| Crystal | System | Functional | Remark | Result |
|---|---|---|---|---|
| non-crystalline SiC hydrogenated to 42 at.% H (cell formula Si$_{40}$C$_{44}$H$_{60}$) | reaction Si-C + H2O → Si-OH + H-C of one molecule with one Si-C bond, at one 1.9 Å bond picked as typical, with the attacked Si bonded to 4 C, and the leaving C to 2 H and 2 Si at angles of 106°, 108° and 109° to the bond, at the transition state | r2SCAN+rVV10 | the glass is a bond-switching model | imaginary wavenumber with the rest of the glass held still 884 cm-1; distance from the attacked Si to the leaving C 2.40 Å; distance from the attacked Si to the molecule's O 1.95 Å; distance from the molecule's O to the transferred H 1.27 Å; distance from the leaving C to the transferred H 1.26 Å |
| amorphous carbon-doped silicon oxide (SiCOH) with a methyl/Si molar ratio of one third (represented by Si$_{30}$C$_{10}$O$_{55}$H$_{30}$) | reaction Si-CH3 + NH3 → Si-NH2 + CH4 of one molecule with one Si-CH3 bond, transition state of attack on Si bonded to 3 O and 1 C, at one 1.84 Å bond chosen for a low-energy TS, the leaving C linked to 3 H and 1 Si with angles of 107°, 113° and 114° to that bond | r2SCAN+rVV10 | the glass is a bond-switching model | imaginary wavenumber with the rest of the glass held still 1258 cm-1; distance from the attacked Si to the leaving C 2.29 Å; distance from the attacked Si to the molecule's N 1.82 Å; distance from the molecule's N to the transferred H 1.21 Å; distance from the leaving C to the transferred H 1.48 Å |
| Na$_2$Si$_2$O$_5$ (amorphous) | reaction Si-O + H2O → Si-OH + H-O of one molecule with one Si-O bond, at one 1.58 Å bond picked as typical, with the attacked Si bonded to 4 O, and the leaving O to 1 Si and 3 Na at angles of 92°, 108° and 132° to the bond, at the transition state | r2SCAN+rVV10 | a learned potential made the glass; other bonds change too; the attacked bond doesn't fully break | imaginary wavenumber with the rest of the glass held still 588 cm-1; distance from the attacked Si to the leaving O 1.68 Å; distance from the attacked Si to the molecule's O 2.06 Å; distance from the molecule's O to the transferred H 1.24 Å; distance from the leaving O to the transferred H 1.15 Å |
| Hf$_2$Si$_2$O$_5$N$_2$ (amorphous) | reaction Si-N + H2O → Si-OH + H-N of one molecule with one Si-N bond, at one 1.69 Å bond picked as typical, with the attacked Si bonded to 2 O and 2 N, and the leaving N to 3 Si at angles of 120° and 151° to the bond, at the transition state | r2SCAN+rVV10 | a learned potential made the glass; other bonds change too; the attacked bond doesn't fully break | imaginary wavenumber with the rest of the glass held still 885 cm-1; distance from the attacked Si to the leaving N 1.78 Å; distance from the attacked Si to the molecule's O 1.88 Å; distance from the molecule's O to the transferred H 1.35 Å; distance from the leaving N to the transferred H 1.19 Å |
| amorphous Si-O-C network in which 9% of the atoms are C and none are H (model stoichiometry Si$_{42}$C$_{10}$O$_{64}$) | reaction Si-O + HCl → Si-Cl + H-O of one molecule with one Si-O bond, at the saddle point, single site chosen for low TS energy (bond length 1.65 Å, attacked Si bound to 3 O and 1 C, leaving O bound to 2 Si at 92° to the reacting bond) | r2SCAN+rVV10 | the glass is a bond-switching model; the highest of 2 saddles | imaginary wavenumber with the rest of the glass held still 640 cm-1; distance from the attacked Si to the leaving O 1.74 Å; distance from the attacked Si to the molecule's Cl 2.58 Å; distance from the molecule's Cl to the transferred H 1.60 Å; distance from the leaving O to the transferred H 1.17 Å |
| Si$_{27}$C$_{18}$O$_{45}$H$_{54}$ supercell representing low-k OSG (SiCOH) with 2 terminal methyls per 3 Si | reaction Si-CH3 + H2 → Si-H + CH4 of one molecule with one Si-CH3 bond, transition structure for one typical scissile bond (originally 1.83 Å), attack at Si bearing 3 O and 1 C, leaving-group C attached to 3 H and 1 Si at 109°, 111° and 112° to the intact bond | r2SCAN+rVV10 | the glass is a bond-switching model; other bonds change too | imaginary wavenumber with the rest of the glass held still 1292 cm-1; distance from the attacked Si to the leaving C 2.15 Å; distance from the attacked Si to the molecule's attacking H 1.66 Å; distance from the molecule's attacking H to the transferred H 1.12 Å; distance from the leaving C to the transferred H 1.36 Å |
| amorphous hydrogenated silicon carbonitride (a-SiCN:H) containing 39 at.% hydrogen (Si$_{36}$N$_{22}$C$_{28}$H$_{54}$ model) | reaction Si-N + HBr → Si-Br + H-N of one molecule with one Si-N bond, at one 1.79 Å bond picked for a low product, with the attacked Si bonded to 4 N, and the leaving N to 3 Si at angles of 112° and 127° to the bond, at the transition state | r2SCAN+rVV10 | the glass is a bond-switching model | imaginary wavenumber with the rest of the glass held still 1098 cm-1; distance from the attacked Si to the leaving N 1.89 Å; distance from the attacked Si to the molecule's Br 3.01 Å; distance from the molecule's Br to the transferred H 1.71 Å; distance from the leaving N to the transferred H 1.50 Å |
| a-Si:H with 10 at.% H (H$_{12}$Si$_{108}$ model) | reaction Si-H + HF → Si-F + H2 of one molecule with one Si-H bond, at one 1.49 Å bond picked for a low transition state, with the attacked Si bonded to H at 1.49, H at 1.49, Si at 2.30 and Si at 2.30 Å, and the leaving H to Si at 1.49 Å, the 2nd of 2 such, at the transition state | r2SCAN+rVV10 | a learned potential made the glass; other bonds change too; the highest of 2 saddles | imaginary wavenumber with the rest of the glass held still 509 cm-1; distance from the attacked Si to the leaving H 1.66 Å; distance from the attacked Si to the molecule's F 2.72 Å; distance from the molecule's F to the transferred H 1.29 Å; distance from the leaving H to the transferred H 0.93 Å |
| amorphous SiOCN with 11% H (modelled as Si40O40N18C10H14) | reaction Si-C + H2 → Si-H + H-C of one molecule with one Si-C bond, at one 1.98 Å bond picked for a low transition state, with the attacked Si bonded to 2 O, 1 N and 1 C, and the leaving C to 2 H and 2 Si at angles of 97°, 109° and 140° to the bond, at the transition state | r2SCAN+rVV10 | the glass is a bond-switching model; other bonds change too | imaginary wavenumber with the rest of the glass held still 1257 cm-1; distance from the attacked Si to the leaving C 2.48 Å; distance from the attacked Si to the molecule's attacking H 1.72 Å; distance from the molecule's attacking H to the transferred H 0.97 Å; distance from the leaving C to the transferred H 1.63 Å |
| HfSiO$_4$ (amorphous) | reaction Si-O + H2 → Si-H + H-O of one molecule with one Si-O bond, at one 1.6 Å bond picked for a low product, with the attacked Si bonded to 4 O, and the leaving O to 2 Si at an angle of 130° to the bond, at the transition state | r2SCAN+rVV10 | a learned potential made the glass; the attacked bond doesn't fully break | imaginary wavenumber with the rest of the glass held still 1172 cm-1; distance from the attacked Si to the leaving O 1.73 Å; distance from the attacked Si to the molecule's attacking H 1.74 Å; distance from the molecule's attacking H to the transferred H 0.99 Å; distance from the leaving O to the transferred H 1.27 Å |
| amorphous SiO2 of ordinary density, built by bond switching | reaction Si-O + NH3 → Si-NH2 + H-O of one molecule with one Si-O bond, at one 1.61 Å bond picked as typical, with the attacked Si bonded to 4 O, and the leaving O to 2 Si at an angle of 132° to the bond, at the transition state | r2SCAN+rVV10 | the glass is a bond-switching model; the attacked bond doesn't fully break | imaginary wavenumber with the rest of the glass held still 103 cm-1; distance from the attacked Si to the leaving O 1.98 Å; distance from the attacked Si to the molecule's N 1.81 Å; distance from the molecule's N to the transferred H 1.54 Å; distance from the leaving O to the transferred H 1.05 Å |
| HfAl$_2$O$_5$ (amorphous) | reaction Hf-O + H2O → Hf-OH + H-O of one molecule with one Hf-O bond, at one 2 Å bond picked as typical, with the attacked Hf bonded to 7 O, and the leaving O to 1 Al and 2 Hf at angles of 103° and 121° to the bond, at the transition state | r2SCAN+rVV10 | a learned potential made the glass; other bonds change too; the attacked bond doesn't fully break | imaginary wavenumber with the rest of the glass held still 179 cm-1; distance from the attacked Hf to the leaving O 2.03 Å; distance from the attacked Hf to the molecule's O 2.30 Å; distance from the molecule's O to the transferred H 0.98 Å; distance from the leaving O to the transferred H 2.04 Å |
| amorphous carbon-doped silicon oxide (SiCOH) with a methyl/Si molar ratio of unity (represented by Si$_{22}$C$_{22}$O$_{33}$H$_{66}$) | reaction Si-CH3 + NH3 → Si-NH2 + CH4 of one molecule with one Si-CH3 bond, transition state of attack on Si bonded to 3 O and 1 C, at one 1.84 Å bond chosen for a low-energy TS, the leaving C linked to 3 H and 1 Si with angles of 111°, 111° and 112° to that bond | r2SCAN+rVV10 | the glass is a bond-switching model | imaginary wavenumber with the rest of the glass held still 1142 cm-1; distance from the attacked Si to the leaving C 2.40 Å; distance from the attacked Si to the molecule's N 1.84 Å; distance from the molecule's N to the transferred H 1.18 Å; distance from the leaving C to the transferred H 1.56 Å |
| a-SiOₓ (x = 1.75, Si$_{40}$O$_{70}$ model) | reaction Si-Si + HF → Si-F + H-Si of one molecule with one Si-Si bond, at one 2.37 Å bond picked for a low transition state, with the attacked Si bonded to 3 O and 1 Si, and the leaving Si to 3 O and 1 Si at angles of 107°, 110° and 112° to the bond, at the transition state | r2SCAN+rVV10 | the glass is a bond-switching model; other bonds change too; the highest of 2 saddles; a higher saddle may lie on the way | imaginary wavenumber with the rest of the glass held still 796 cm-1; distance from the attacked Si to the leaving Si 2.78 Å; distance from the attacked Si to the molecule's F 2.74 Å; distance from the molecule's F to the transferred H 1.37 Å; distance from the leaving Si to the transferred H 1.70 Å |
| phosphorus-doped oxide (PSG) with 1 P per 8 Si (Si$_{32}$P$_4$O$_{74}$ cell) | reaction P-O + NH3 → P-NH2 + H-O of one molecule with one P-O bond, at the transition state for a representative 1.57 Å P–O bond, attacked P coordinated by 4 O, leaving O by 1 P and 1 Si at 134° to the bond | r2SCAN+rVV10 | the glass is a bond-switching model; the highest of 2 saddles; the H passes by way of another atom; a higher saddle may lie on the way | imaginary wavenumber with the rest of the glass held still 1246 cm-1; distance from the attacked P to the leaving O 1.60 Å; distance from the attacked P to the molecule's N 1.91 Å; distance from the molecule's N to the transferred H 1.32 Å; distance from the leaving O to the transferred H 2.87 Å |
| a-SiO$_2$ with OH:Si = 1:6 (Si$_{36}$O$_{75}$H$_6$ cell) | reaction Si-OH + NH3 → Si-NH2 + H2O of one molecule with one Si-OH bond, at one 1.62 Å bond picked for a low product, with the attacked Si bonded to 4 O, and the leaving O to 1 H and 1 Si at an angle of 114° to the bond, at the transition state | r2SCAN+rVV10 | the glass is a bond-switching model; the highest of 2 saddles | imaginary wavenumber with the rest of the glass held still 732 cm-1; distance from the attacked Si to the leaving O 1.80 Å; distance from the attacked Si to the molecule's N 1.87 Å; distance from the molecule's N to the transferred H 1.48 Å; distance from the leaving O to the transferred H 1.09 Å |
| 7 at.% F-doped silica glass (SiOF) modeled as Si$_{36}$F$_8$O$_{68}$ | reaction Si-F + H2 → Si-H + HF of one molecule with one Si-F bond, at one 1.59 Å bond picked for a low transition state, with the attacked Si bonded to F at 1.59, O at 1.61, O at 1.61 and O at 1.61 Å, and the leaving F to 1 Si, at the transition state | r2SCAN+rVV10 | the glass is a bond-switching model | imaginary wavenumber with the rest of the glass held still 805 cm-1; distance from the attacked Si to the leaving F 2.01 Å; distance from the attacked Si to the molecule's attacking H 1.66 Å; distance from the molecule's attacking H to the transferred H 0.95 Å; distance from the leaving F to the transferred H 1.23 Å |
| Si$_4$O$_5$N$_2$ (amorphous) | reaction Si-O + HF → Si-F + H-O of one molecule with one Si-O bond, at the saddle point, single site chosen for low TS energy (bond length 1.64 Å, attacked Si bound to 3 O and 1 N, leaving O bound to 2 Si at 125° to the reacting bond) | r2SCAN+rVV10 | a learned potential made the glass; the attacked bond doesn't fully break | imaginary wavenumber with the rest of the glass held still 800 cm-1; distance from the attacked Si to the leaving O 1.79 Å; distance from the attacked Si to the molecule's F 1.90 Å; distance from the molecule's F to the transferred H 1.13 Å; distance from the leaving O to the transferred H 1.30 Å |
| Si$_{30}$B$_8$O$_{72}$ glass (a borosilicate with cation ratio B:Si = 4:15) | reaction Si-O + H2O → Si-OH + H-O of one molecule with one Si-O bond, transition state for attack on a representative 1.63 Å Si–O bond, attacked Si coordinated by 4 O, leaving O by 2 Si at 140° to that bond | r2SCAN+rVV10 | the glass is a bond-switching model | imaginary wavenumber with the rest of the glass held still 366 cm-1; distance from the attacked Si to the leaving O 1.97 Å; distance from the attacked Si to the molecule's O 1.78 Å; distance from the molecule's O to the transferred H 1.33 Å; distance from the leaving O to the transferred H 1.10 Å |
| Si$_2$N$_2$O (amorphous) | reaction Si-O + H2O → Si-OH + H-O of one molecule with one Si-O bond, at the saddle point, single site chosen for low TS energy (bond length 1.63 Å, attacked Si bound to 3 O and 1 N, leaving O bound to 2 Si at 120° to the reacting bond) | r2SCAN+rVV10 | a learned potential made the glass; the attacked bond doesn't fully break | imaginary wavenumber with the rest of the glass held still 990 cm-1; distance from the attacked Si to the leaving O 1.83 Å; distance from the attacked Si to the molecule's O 1.79 Å; distance from the molecule's O to the transferred H 1.17 Å; distance from the leaving O to the transferred H 1.26 Å |
| amorphous SiBCN with 8% H (modelled as Si28B24N54C8H10) | reaction Si-N + HF → Si-F + H-N of one molecule with one Si-N bond, at one 1.8 Å bond picked for a low transition state, with the attacked Si bonded to 3 N and 1 C, and the leaving N to 3 Si at angles of 100° and 107° to the bond, at the transition state | r2SCAN+rVV10 | the glass is a bond-switching model; the attacked bond doesn't fully break | imaginary wavenumber with the rest of the glass held still 169 cm-1; distance from the attacked Si to the leaving N 1.89 Å; distance from the attacked Si to the molecule's F 2.42 Å; distance from the molecule's F to the transferred H 1.45 Å; distance from the leaving N to the transferred H 1.10 Å |
| hydrogenated amorphous silicon nitride (SiN:H) with 20% H (modelled as Si44N62H26) | reaction Si-H + HBr → Si-Br + H2 of one molecule with one Si-H bond, at one 1.48 Å bond picked for a low transition state, with the attacked Si bonded to H at 1.48, N at 1.74, N at 1.75 and N at 1.78 Å, and the leaving H to 1 Si, at the transition state | r2SCAN+rVV10 | the glass is a bond-switching model | imaginary wavenumber with the rest of the glass held still 104 cm-1; distance from the attacked Si to the leaving H 1.95 Å; distance from the attacked Si to the molecule's Br 2.86 Å; distance from the molecule's Br to the transferred H 2.23 Å; distance from the leaving H to the transferred H 0.81 Å |
| amorphous La2Si2O7 | reaction Si-O + H2O → Si-OH + H-O of one molecule with one Si-O bond, at one 1.61 Å bond picked for a low transition state, with the attacked Si bonded to 4 O, and the leaving O to 1 Si and 2 La at angles of 115° and 144° to the bond, at the transition state | r2SCAN+rVV10 | a learned potential made the glass; other bonds change too; the highest of 2 saddles; the attacked bond doesn't fully break | imaginary wavenumber with the rest of the glass held still 106 cm-1; distance from the attacked Si to the leaving O 1.71 Å; distance from the attacked Si to the molecule's O 2.33 Å; distance from the molecule's O to the transferred H 2.38 Å; distance from the leaving O to the transferred H 0.97 Å |
| TiO$_2$ (amorphous) | reaction Ti-O + H2 → Ti-H + H-O of one molecule with one Ti-O bond, at one 1.82 Å bond picked for a low product, with the attacked Ti bonded to 5 O, and the leaving O to 2 Ti at an angle of 146° to the bond, at the transition state | r2SCAN+rVV10 | a learned potential made the glass; other bonds change too; reducing the cations instead may be far more favourable; the attacked bond doesn't fully break | imaginary wavenumber with the rest of the glass held still 716 cm-1; distance from the attacked Ti to the leaving O 2.00 Å; distance from the attacked Ti to the molecule's attacking H 1.90 Å; distance from the molecule's attacking H to the transferred H 0.97 Å; distance from the leaving O to the transferred H 1.25 Å |
| amorphous hydrogenated silicon carbonitride (a-SiCN:H) containing 21 at.% hydrogen (Si$_{46}$N$_{32}$C$_{26}$H$_{28}$ model) | reaction Si-C + NH3 → Si-NH2 + H-C of one molecule with one Si-C bond, at one 1.91 Å bond picked for a low product, with the attacked Si bonded to 2 N and 2 C, and the leaving C to 1 H and 3 Si at angles of 84°, 114° and 122° to the bond, at the transition state | r2SCAN+rVV10 | the glass is a bond-switching model | imaginary wavenumber with the rest of the glass held still 202 cm-1; distance from the attacked Si to the leaving C 2.59 Å; distance from the attacked Si to the molecule's N 1.92 Å; distance from the molecule's N to the transferred H 1.02 Å; distance from the leaving C to the transferred H 1.99 Å |
| a-SiOₓ (x = 1.5, Si$_{44}$O$_{66}$ model) | reaction Si-Si + HF → Si-F + H-Si of one molecule with one Si-Si bond, at one 2.42 Å bond picked for a low transition state, with the attacked Si bonded to 2 O and 2 Si, and the leaving Si to 2 O and 2 Si at angles of 101°, 105° and 125° to the bond, at the transition state | r2SCAN+rVV10 | the glass is a bond-switching model; other bonds change too | imaginary wavenumber with the rest of the glass held still 849 cm-1; distance from the attacked Si to the leaving Si 2.78 Å; distance from the attacked Si to the molecule's F 2.45 Å; distance from the molecule's F to the transferred H 1.32 Å; distance from the leaving Si to the transferred H 1.76 Å |
| amorphous Ta2O5 | reaction Ta-O + HF → Ta-F + H-O of one molecule with one Ta-O bond, at one 2.01 Å bond picked for a low transition state, with the attacked Ta bonded to 5 O, and the leaving O to 3 Ta at angles of 100° and 141° to the bond, at the transition state | r2SCAN+rVV10 | a learned potential made the glass; the attacked bond doesn't fully break | imaginary wavenumber with the rest of the glass held still 332 cm-1; distance from the attacked Ta to the leaving O 2.16 Å; distance from the attacked Ta to the molecule's F 2.22 Å; distance from the molecule's F to the transferred H 1.12 Å; distance from the leaving O to the transferred H 1.26 Å |
| silicon-rich a-SiN:H ([H] = 13 at.%, cell composition Si$_{52}$N$_{56}$H$_{16}$) | reaction Si-N + H2 → Si-H + H-N of one molecule with one Si-N bond, transition state at one 1.85 Å bond chosen for its low TS energy, attacked Si coordinated by 4 N, leaving N by 3 Si at 110° and 131° to that bond | r2SCAN+rVV10 | the glass is a bond-switching model | imaginary wavenumber with the rest of the glass held still 833 cm-1; distance from the attacked Si to the leaving N 2.15 Å; distance from the attacked Si to the molecule's attacking H 1.78 Å; distance from the molecule's attacking H to the transferred H 0.88 Å; distance from the leaving N to the transferred H 1.51 Å |
| ZrO$_2$ (amorphous) | reaction Zr-O + H2 → Zr-H + H-O of one molecule with one Zr-O bond, at one 2.16 Å bond picked for a low product, with the attacked Zr bonded to 6 O, and the leaving O to 3 Zr at angles of 101° and 102° to the bond, at the transition state | r2SCAN+rVV10 | a learned potential made the glass; other bonds change too; the attacked bond doesn't fully break | imaginary wavenumber with the rest of the glass held still 80 cm-1; distance from the attacked Zr to the leaving O 2.25 Å; distance from the attacked Zr to the molecule's attacking H 2.28 Å; distance from the molecule's attacking H to the transferred H 0.84 Å; distance from the leaving O to the transferred H 1.45 Å |
| amorphous organosilicate dielectric (SiCOH) with a CH$_2$ bridge fraction of 0.25 (model composition Si$_{32}$C$_{16}$O$_{48}$H$_{32}$) | reaction Si-O + HBr → Si-Br + H-O of one molecule with one Si-O bond, transition state for attack on a representative 1.62 Å Si–O bond, attacked Si coordinated by 4 O, leaving O by 2 Si at 144° to that bond | r2SCAN+rVV10 | the glass is a bond-switching model; the attacked bond doesn't fully break | imaginary wavenumber with the rest of the glass held still 235 cm-1; distance from the attacked Si to the leaving O 1.92 Å; distance from the attacked Si to the molecule's Br 2.47 Å; distance from the molecule's Br to the transferred H 2.90 Å; distance from the leaving O to the transferred H 0.97 Å |
| amorphous SrTiO3 | reaction Sr-O + H2O → Sr-OH + H-O of one molecule with one Sr-O bond, at one 2.41 Å bond picked for a low product, with the attacked Sr bonded to 7 O, and the leaving O to 1 Ti and 3 Sr at angles of 98°, 112° and 116° to the bond, at the transition state | r2SCAN+rVV10 | a learned potential made the glass; other bonds change too; the attacked bond doesn't fully break | imaginary wavenumber with the rest of the glass held still 251 cm-1; distance from the attacked Sr to the leaving O 2.55 Å; distance from the attacked Sr to the molecule's O 2.43 Å; distance from the molecule's O to the transferred H 1.13 Å; distance from the leaving O to the transferred H 1.34 Å |
| Ga$_2$O$_3$ (amorphous) | reaction Ga-O + H2O → Ga-OH + H-O of one molecule with one Ga-O bond, at the transition state for one representative 1.82 Å Ga–O bond, attacked Ga coordinated by 4 O, leaving O by 3 Ga at 119° and 133° to that bond | r2SCAN+rVV10 | a learned potential made the glass; other bonds change too; the attacked bond doesn't fully break | imaginary wavenumber with the rest of the glass held still 285 cm-1; distance from the attacked Ga to the leaving O 1.99 Å; distance from the attacked Ga to the molecule's O 1.97 Å; distance from the molecule's O to the transferred H 2.29 Å; distance from the leaving O to the transferred H 0.99 Å |